compound & symmetry & case & method & remark & result \\
\hline
alpha-GeTe & - & substitutional Sc impurity at the Ge site, atoms exchanged with reservoirs of the pure elements & r2SCAN+rVV10 with HSE06 band edges & not checked against measurements & formation energy with Fermi level in mid gap -2.58 eV; most stable charge with Fermi level in mid gap 1 e \\
Ge & - & As substitutional, atoms exchanged with reservoirs of the pure elements & rev-vdW-DF2 with HSE06 band edges & an unsure finite-size correction; not checked against measurements & formation energy with Fermi level in mid gap 0.41 eV; most stable charge with Fermi level in mid gap 1 e \\
monoclinic Al7 B1 N8 & Cm & Cl interstitial defect, atomically ordered alloy, each species in equilibrium with its pure elemental phase & HSE06 & a lower state may be missing; the guest may have taken a host atom's site; not checked against measurements & formation energy with Fermi level in mid gap 2.99 eV; most stable charge with Fermi level in mid gap 1 e; formation energy with Fermi level at valence band top (charge +3) -1.34 eV; formation energy with Fermi level at valence band top (charge +2) -0.86 eV; formation energy with Fermi level at valence band top (charge +1) 0.47 eV \\
ferroelectric LiTaO$_3$ & R3c & substitutional In impurity at the Ta site, atoms exchanged with reservoirs of the pure elements & HSE06 & a hybrid suits this metal reservoir poorly; not checked against measurements & formation energy with Fermi level in mid gap 6.65 eV; most stable charge with Fermi level in mid gap -2 e; formation energy with Fermi level at valence band top (charge +4) 5.34 eV; formation energy with Fermi level at valence band top (charge +3) 5.95 eV; formation energy with Fermi level at valence band top (charge +2) 7.04 eV; formation energy with Fermi level at valence band top (charge -2) 12.14 eV \\
In1 Sb1 & - & Si interstitial defect, atoms exchanged with reservoirs of the pure elements & r2SCAN+rVV10 with HSE06 band edges & an unsure finite-size correction; a lower state may be missing; not checked against measurements & formation energy with Fermi level in mid gap 2.27 eV; most stable charge with Fermi level in mid gap 2 e \\
CdI2-type HfS$_2$ & - & substitutional Ga impurity at the Hf site, atoms exchanged with reservoirs of the pure elements & rev-vdW-DF2 with HSE06 band edges & not checked against measurements & formation energy with Fermi level in mid gap 4.07 eV; most stable charge with Fermi level in mid gap -1 e \\
rhombohedral AlF$_3$ & - & H interstitial defect, atoms exchanged with reservoirs of the pure elements & HSE06 & not checked against measurements & formation energy with Fermi level in mid gap 1.28 eV; most stable charge with Fermi level in mid gap 1 e; formation energy with Fermi level at valence band top (charge +1) -3.99 eV; formation energy with Fermi level at valence band top (charge 0) 2.88 eV; formation energy with Fermi level at valence band top (charge -1) 10.74 eV \\
4H-SiC & P6$_3$mc & substitutional Ni impurity at the C site, Wyckoff 2a site with 4 Si neighbours, mean distance 1.89 Å, chemical potentials set to the elemental phases & rev-vdW-DF2 with HSE06 band edges & not checked against measurements & formation energy with Fermi level in mid gap 4.58 eV; most stable charge with Fermi level in mid gap 1 e \\
cubic SrTiO3 & Pm-3m & interstitial Ru, with the pure elements as reservoirs & rev-vdW-DF2 with HSE06 band edges & a lower state may be missing; not checked against measurements & formation energy with Fermi level in mid gap 4.20 eV; most stable charge with Fermi level in mid gap 3 e \\
tetragonal PbTiO$_3$ & - & Zn interstitial defect, atoms exchanged with reservoirs of the pure elements & r2SCAN with HSE06 band edges & a lower state may be missing; not checked against measurements & formation energy with Fermi level in mid gap 1.07 eV; most stable charge with Fermi level in mid gap 2 e \\
α-Ga2O3 & R-3c & In on Ga's site, with the pure elements as reservoirs & HSE06 & not checked against measurements & formation energy with Fermi level in mid gap 1.32 eV; most stable charge with Fermi level in mid gap 0.00 e; formation energy with Fermi level at valence band top (charge 0) 1.32 eV \\
wurtzite BeO & - & substitutional S impurity at the O site, atoms exchanged with reservoirs of the pure elements & HSE06 & not checked against measurements & formation energy with Fermi level in mid gap 6.30 eV; most stable charge with Fermi level in mid gap 0.00 e; formation energy with Fermi level at valence band top (charge +4) 2.25 eV; formation energy with Fermi level at valence band top (charge +2) 3.25 eV; formation energy with Fermi level at valence band top (charge +1) 4.76 eV; formation energy with Fermi level at valence band top (charge 0) 6.30 eV \\
cadmoselite (CdSe) & - & substitutional Cl impurity at the Se site, atoms exchanged with reservoirs of the pure elements & HSE06 & not checked against measurements & formation energy with Fermi level in mid gap -0.68 eV; most stable charge with Fermi level in mid gap 1 e; formation energy with Fermi level at valence band top (charge +1) -1.47 eV \\
α-SnO & - & Al interstitial defect, atoms exchanged with reservoirs of the pure elements & r2SCAN+rVV10 with HSE06 band edges & an unsure finite-size correction; a lower state may be missing; not checked against measurements & formation energy with Fermi level in mid gap 0.35 eV; most stable charge with Fermi level in mid gap 1 e \\
ferroelectric LiNbO$_3$ & - & substitutional H impurity at the O site, atoms exchanged with reservoirs of the pure elements & r2SCAN with HSE06 band edges & not checked against measurements & formation energy with Fermi level in mid gap 1.98 eV; most stable charge with Fermi level in mid gap 3 e \\
alpha-quartz SiO2 & P3221 & Cr on Si's site, with the pure elements as reservoirs & r2SCAN with HSE06 band edges & not checked against measurements & formation energy with Fermi level in mid gap 3.77 eV; most stable charge with Fermi level in mid gap 0.00 e \\